Task: estimate the r2SCAN molecular dynamics result for the recoil ejection of SiCl from the surface of Si0.5Ge0.5(100)-2×1 passivated with one chlorine atom per dimer atom (kick 25° from the outward normal at a random open azimuth to the group SiCl as a whole, which has 3 Si-Ge bonds to the surface and whose Si lies 2.03 Å below the highest atom, 1.22 nm² cell at 0 K, one trajectory after a recoil of 7.851 eV).
Answer: peak restoring force F_max on SiCl 3.97 eV/Å, SiCl rise at max. force 0.970 Å, SiCl desorption angle, measured from the normal as it comes clear 48 deg, parallel kinetic energy E_∥ of SiCl on clearing the surface 0.70 eV, rotational and vibrational kinetic energy of SiCl on leaving the surface 0.22 eV and E_kin of the slab at the instant the ejected SiCl clears the surface 0.62 eV

Q: What does r2SCAN+rVV10//rev-vdW-DF2 give for the reaction Al(C2H5)* → Al* + C2H5* on Al-terminated Al3Ti(110) precovered with 10.7 C per nm² (1.4 nm² cell) (remark: this method puts whole depositions too far uphill; the surface itself rearranges; the layer rearranges into a lower form than its reference; the layer has a lower arrangement that the search missed; may include a further rebuilding of the surface)?
A: The reaction energy at infinite separation of the adsorbed species is -0.29 eV.

Task: estimate the r2SCAN result for a Ga atom (bonded to 5 O; to 6 O without the defect; 2.41 Å from the defect) at an O vacancy holding one H (charge -1; as H on metal; the missing O was bonded to 3 Ga; nearest metals Ga at 1.5 Å, Ga at 2.1 Å, Ga at 2.4 Å, Ga at 3.7 Å and Ga at 3.8 Å) in amorphous oxide with a metal composition of In:Ga:Zn = 1:4:1 (remark: such values missed their lab check; a learned potential made the glass; metals trap two of the electrons, and in HSE06 such forms are almost never as stable as charge +1).
Answer: ⁷¹Ga quadrupole coupling constant (C_Q) 17.7 MHz and quadrupolar asymmetry 0.82

Q: What does ωB97X-D3(BJ) give for Ru(CH2CHCHCH2)(CO)2 + GeH4 → RuH(CH2CHCHCH2)(GeH3)(CO)2 (gas phase, oxidative addition) (remark: a species has a lower, rearranged form)?
A: The r(Ge···H) in the product (cleaved bond) is 4.04 Å, the Ge-H Mayer BO (cleaved bond, product) is 0.00, the Ru–Ge internuclear separation for the product's new bond is 2.50 Å, the MBO of the newly formed Ru–Ge bond in the product is 0.74, the Ru–H internuclear separation for the product's new bond is 1.62 Å and the MBO of the newly formed Ru–H bond in the product is 0.75.

Task: estimate the HISS result for Al on Si's site next to O on N's site in β-Si3N4 [P63/m] (on the N site with 3 Si neighbours at a mean 1.73 Å, net spin 1 μB at charge -1 and 0 μB at charge -2) (remark: one charge is never the lowest (negative U); the pair isn't bound at some charges).
Answer: generalised configuration coordinate offset ΔQ between the -1 and -2 charge states 2.12 amu^½ Å and maximum atomic displacement between charge states -1 and -2 0.37 Å

Task: estimate the HSE06 result for B on Mg's site next to Na on Mg's site in MgO [Fm-3m] (charge +1, spin 1/2, about C1 symmetry, nucleus: O with 4 Mg at 2.02 to 2.15 Å and 1 Na at 2.27 Å, with the most spin).
Answer: ¹⁷O HFC principal value A_ii (lowest in magnitude) 79.3 MHz, ¹⁷O principal hyperfine coupling constant (middle by magnitude) 79.7 MHz, ¹⁷O HFC principal value A_ii (greatest in magnitude) -270 MHz and core-polarization contribution to the ¹⁷O isotropic hyperfine coupling constant 97.5 MHz

Q: What does HISS give for the O self-interstitial (O_i) in β-gallium oxide [C2/m, no. 12] (net spin 1 μB at charge -1 and 0 μB at charge -2, in a metastable form at charge -2) (remark: one charge is never the lowest (negative U); this method missed its lab check)?
A: The trap level E_t − E_v (−1/−2) is 3.68 eV and the trap depth E_c − E_t (−1/−2) is 1.71 eV.

Task: estimate the harmonic transition-state theory on r2SCAN+rVV10//rev-vdW-DF2 result for *Rh(CH2CHCH2)3 → *Rh(CH2CHCH2)2 + *CH2CHCH2 on Rh(111) (CH2CHCH2 precoverage 1.9 nm⁻²) (1.57 nm² cell) (remark: the same calculation in rev-vdW-DF2 missed its lab check on clean surfaces' barriers; the barrier may be far too high, as the path may not begin at the reactant's lowest pose; any barrier to entering the layer is left out; DFT didn't follow the whole path; the slab's lower magnetic state isn't used; may be too fast, as any rise to the separated fragments isn't counted).
Answer: log10(s_r) at 300 °C, with s_r the reactive sticking coefficient without blocking by the layer 0.0

Task: estimate the LAK on r2SCAN geometries result for an In atom (bonded to 6 O; 3.91 Å from the defect) at two interstitial H from a split H2 (charge 0; as one H on metal and a hydroxyl; the metals nearest to either H are Zn at 1.6 Å, Zn at 1.9 Å, Ga at 2.3 Å, Zn at 2.5 Å and In at 2.7 Å) in amorphous oxide with a metal composition of In:Ga:Zn = 3:1:2 (remark: such values missed their lab check, which had only other elements; a learned potential made the glass; includes a lasting rearrangement of the glass).
Answer: ¹¹⁵In C_Q 177 MHz

Q: What does r2SCAN give for oxygen vacancy defect in a monoclinic-phase HfO2(010) capacitor with top and bottom TiN(001) electrodes and 7.5 more oxygen atoms per nm² (7.1 Å from the electrode's outer plane at interface 1, in the monoclinic HfO2, at a site bonded to 4 Hf, 9.4×10¹³ per cm²) (remark: one site in one model; only metastable here; a lone defect's would differ; not checked against measurements)?
A: The formation energy with E_F at the electrode Fermi level, relative to O2 molecules is 6.22 eV, the energy to scavenge this O into the electrode by exchange with an inner N, which moves towards or into the interface (ΔE < 0 favourable) is 5.52 eV, the O scavenging energy with this site's O substituting at an already empty N site in the electrode (negative = energy gain) is 1.04 eV and the relocation energy of oxygen from this site to the nearest interface (negative if favorable) is 3.91 eV.

Q: What does PBEsol on r2SCAN geometries give for a substitutional Sn impurity at the Ta site (SnTa) in hexagonal tantalum disilicide [P6_222, no. 180] (rich limits set by the pure elements or spontaneous vacancies, ignoring other compounds) (remark: not checked against measurements)?
A: The dissolution energy of Sn from bulk Sn (Ta-rich) is 5.34 eV and the dissolution energy of Sn from bulk Sn (Si-rich) is 3.59 eV.

Q: What does DD-r2SCAN give for the Si self-interstitial (Si_i) in silicon (net spin 1 μB at charge +1 and 0 μB at charge 0, in a metastable form at charge 0) (remark: one charge is never the lowest (negative U); one vibration describes it poorly; such barriers missed their lab check, and real ones can be far lower)?
A: The Marcus-theory energy barrier to electron capture, initial charge +1 is 0.02 eV and the non-radiative hole-capture barrier by Marcus theory, starting from charge state 0 is 0.11 eV.